Computed values

When Cs₂MoOF₅ in I4mm, tetragonal (biaxially strained by -2.4% in the (001) plane) is calculated with LDA, the total magnetic moment per atom is 0.11 μ_B/atom. We ran PET-MAD-S 1.6 (machine-learned potential) on YNbSn in P4/nmm and found that its cell volume per atom is 24.2 Å³ per atom. We ran r²SCAN on Ag₂HgSiSe₄ in I4̄2m, tetragonal (shear strain of +2.25% between the [110] and [001] directions) (remark: without LO-TO splitting) and found that its top zone-centre optical mode is 404 cm^-1. We ran PBEsol+D3(BJ) on KAlSeTe in I2₁2₁2₁, orthorhombic (remark: doubtful: it relaxed to a cell whose proportions differ from the given one's by over 8%) and found that its cell volume per atom is 29.6 Å³ per atom.